Q: What does r2SCAN+rVV10 give for the etch step (*O)SiF3 + F(g) → *O• + SiF4(g) (F• breaking the last Si-O back bond, from the Si side; once the site has reacted with 2 HF) on amorphous SiO2 with 4.1 F per nm² (at a site where one Si atom starts bonded to F at 1.56, F at 1.57, F at 1.57, O at 1.60 Å, 1.45 nm² cell) (remark: not checked against measurements; one patch of a glass that a learned potential made; one site of one small amorphous model; the surface is metastable, as it has a lower form)?
A: The reactant adsorption energy before reaction (negative means binding) is -0.13 eV, the ΔE (separated reactants → separated products) is -0.51 eV, the reaction energy with products still adsorbed, relative to the separated reactants is -1.01 eV and the E_des of the gaseous product is 0.51 eV.

Q: What does HSE06-D3(BJ)//r2SCAN+rVV10 give for the etch step (*Si)2(*SiH)Si• + SF6(g) → (*Si)2(*SiH)SiF + SF5(g) (the dangling bond taking F from SF6) on (100) silicon with a 2×1 dimer reconstruction and every dimer atom singly H-terminated (cell area 1.18 nm²) (remark: not checked against measurements)?
A: The E_ads of the reactant (negative if bound) is -0.24 eV, the ΔE_rxn with reactants and products at infinite separation is -1.36 eV, the relative energy of the adsorbed product state (separated reactants = 0) is -1.63 eV and the desorption energy of the gas-phase product is 0.27 eV.

Q: What does HSE06-D3(BJ)//r2SCAN+rVV10 give for the etch step (*N)3SiF + CH3F(g) → (*N)2SiF2 + *N(CH3) (CH3F breaking the Si-N back bond) on a-Si3N4 slab carrying 4.3 F and 4.3 NH per nm² of surface (Si center, neighbors before reaction F (1.58 Å), N (1.73 Å), N (1.77 Å) and N (1.80 Å), scission of the 1.80 Å bond, 1.16 nm² cell) (remark: not checked against measurements; one patch of a glass that a learned potential made; one site of one small amorphous model; the surface is metastable, as it has a lower form)?
A: The E_ads of the reactant (negative if bound) is -0.39 eV.

Task: estimate the RPBE//r2SCAN+rVV10 result for the reaction Si3H8(g) → SiH(SiH3)2* + H* (dissociative adsorption) at the two atoms of one dimer (bare Ge and bare Ge) on otherwise Cl-saturated Ge(001)(2×1) (2.56 nm² supercell) (remark: not checked against measurements).
Answer: reactant adsorption energy (negative if bound) 0.23 eV and overall reaction energy, from the separated reactants to the product -0.47 eV

Task: estimate the HSE06-D3(BJ)//r2SCAN+rVV10 result for the reaction O-H* + SiH3Me → O-SiH2Me* + H2 (first ligand exchange) on hydroxylated α-Al2O3(0001), with 15.3 bridging OH per nm² (cell area 1.37 nm²) (remark: not checked against measurements).
Answer: E_ads before reaction (negative = bound) -0.45 eV, reaction energy with reactants and products at infinite separation -0.81 eV, reaction energy from separated reactants to separated products at the most favorable site found -1.07 eV, relative energy of the adsorbed product state before desorption (separated reactants = 0) -0.93 eV and gaseous product desorption energy 0.12 eV